Calculations on amorphous Ti0.8Lu0.2O1.9 on GaN with r²SCAN with hybrid band edges (remark: a learned potential made the glass; this method failed a lab check: barrier for electrons) yield an electron barrier of 0.843 eV.
With r²SCAN with HSE06 band edges, we obtain for Ca2N on BeTe(110) (remark: this method failed its lab check) an electron barrier of 0.68 eV and a hole barrier of 1.73 eV.
Calculations on the ML BiOBr/NbS$_2$ interface with r²SCAN+rVV10 with HSE06 band edges (remark: this method failed a lab check: a barrier's change between two contacts, against spectra) yield an electron barrier of 1.236 eV.
Calculations on the ZrSi$_2$ (010) [Cmcm]/Bi$_4$Ge$_3$O$_{12}$ (100) [I$\bar{4}$3d] interface with r²SCAN+rVV10 with HSE06 band edges (remark: this method failed a lab check: a barrier's change between two metals on one substrate) yield an electron barrier of 1.61 eV.
Calculations on the Fe$_2$B (001) [I4/mcm]/BiVO$_4$ (010) [Pbcn] interface with r²SCAN+rVV10 with HSE06 band edges (remark: this method failed a lab check: a barrier's change between two metals on one substrate) yield an electron barrier of 0.54 eV.
With r²SCAN+rVV10 with HSE06 band edges, we obtain for the CuS (0001) [P6$_3$/mmc]/Te$_2$O$_5$ (001) [P2$_1$] interface (remark: this method failed a lab check: a barrier's change between two metals on one substrate) an electron barrier of 0.24 eV and a hole barrier of 3.09 eV.
Calculations on Zr$_2$Pd/Ga$_2$AsP (001) with r²SCAN with HSE06 band edges (remark: this method failed its lab check) yield an electron barrier of 0.81 eV and a hole barrier of 0.99 eV.
Calculations on the ZrN (100) [Fm$\bar{3}$m]/Bi$_{12}$GeO$_{20}$ (100) [I23] interface with r²SCAN+rVV10 with HSE06 band edges (remark: this method failed a lab check: a barrier's change between two metals on one substrate) yield an electron barrier of 0.07 eV.
Calculations on the ML WS$_2$/a-Nb$_{0.9}$Ga$_{0.1}$O$_{2.4}$ interface with r²SCAN with hybrid band edges (remark: a learned potential made the glass; this method failed its lab check) yield an electron barrier of -0.157 eV and a hole barrier of 3.027 eV.
With r²SCAN+rVV10 with HSE06 band edges, we obtain for the Ag (100) [Fm$\bar{3}$m]/Bi$_2$O$_3$ (010) [P2$_1$/c] interface (remark: this method failed a lab check: a barrier's change between two metals on one substrate) an electron barrier of 0.74 eV.
Calculations on the 4H-SiC/a-Ti$_{0.9}$Tb$_{0.1}$O$_{1.95}$ interface with r²SCAN with hybrid band edges (remark: a learned potential made the glass; this method failed a lab check: barrier for electrons; 4f levels left out) yield an electron barrier of -0.295 eV.
With r²SCAN+rVV10 with HSE06 band edges, we obtain for R32 Ni3S2(10-11) on I4mm Pb2ZrTiO6(110) [perovskite (100)] (remark: this method failed a lab check: a barrier's change between two metals on one substrate) an electron barrier of 1.05 eV.
Calculations on Er$_3$Si$_5$/InAlP$_2$ (001) with r²SCAN with HSE06 band edges (remark: this method failed a lab check: a barrier's change between two contacts on one III–V crystal; this method failed a lab check: a barrier's change between two nitrides or other such compounds on Si or Ge; 4f levels left out) yield an electron barrier of 1.26 eV and a hole barrier of 0.97 eV.
With r²SCAN+rVV10 with HSE06 band edges, we obtain for the NbSe$_3$ (001) [P2$_1$/m]/Y$_3$Al$_5$O$_{12}$ (110) [Ia$\bar{3}$d] interface (remark: this method failed a lab check: a barrier's change between two metals on one substrate) an electron barrier of 3.28 eV and a hole barrier of 2.96 eV.
Calculations on the α-silicon nitride-type Si$_3$N$_4$ (10$\bar{1}$0)/In (101) interface with r²SCAN+rVV10 with HSE06 band edges yield an electron barrier of 3.51 eV.
With r²SCAN+rVV10 with HSE06 band edges, we obtain for the ML Bi$_2$Se$_3$/NiSi$_2$ (111) interface (remark: this method failed a lab check: a barrier's change between two contacts, against spectra) an electron barrier of -0.931 eV.
Calculations on the VNi$_3$ (101) [I4/mmm]/PdSe$_2$ (001) [Pbca] interface with r²SCAN+rVV10 with HSE06 band edges (remark: this method failed a lab check: a barrier's change between two metals on one substrate) yield an electron barrier of 0.23 eV.
With r²SCAN+rVV10 with HSE06 band edges, we obtain for monolayer PbI2 on AuIn2(111) (remark: this method failed a lab check: a barrier's change between two contacts, against spectra) an electron barrier of -0.142 eV.
With r²SCAN with HSE06 band edges, we obtain for TiN/Ga$_2$AsSb (001) (remark: this method failed a lab check: a barrier's change between two contacts on one III–V crystal; this method failed a lab check: a barrier's change between two nitrides or other such compounds on Si or Ge) an electron barrier of 0.39 eV and a hole barrier of 0.02 eV.
With r²SCAN+rVV10 with HSE06 band edges, we obtain for the WC (10$\bar{1}$0) [P$\bar{6}$m2]/PbSe (100) [Fm$\bar{3}$m] interface (remark: this method failed a lab check: a barrier's change between two metals on one substrate) an electron barrier of 0.02 eV and a hole barrier of 0.13 eV.
Calculations on amorphous Ti0.9Al0.1O1.95 on monolayer MoS2 with r²SCAN with hybrid band edges (remark: a learned potential made the glass; this method failed its lab check) yield an electron barrier of 0.434 eV.
With r²SCAN+rVV10 with HSE06 band edges, we obtain for the ML Bi$_2$Te$_3$/V (100) interface (remark: the sheet didn't stay whole; this method failed a lab check: a barrier's change between two contacts, against spectra) an electron barrier of -0.634 eV and a hole barrier of 1.072 eV.
Calculations on Pt/Ga$_2$AsSb (001) with r²SCAN with HSE06 band edges (remark: this method failed a lab check: a barrier's change between two contacts on one III–V crystal; this method failed a lab check: a barrier's change between two nitrides or other such compounds on Si or Ge) yield an electron barrier of 0.25 eV and a hole barrier of 0.16 eV.
With r²SCAN with hybrid band edges, we obtain for the Si/a-Ca$_{0.8}$Si$_{0.2}$O$_{1.2}$ interface (remark: a learned potential made the glass; this method failed its lab check) an electron barrier of 1.856 eV.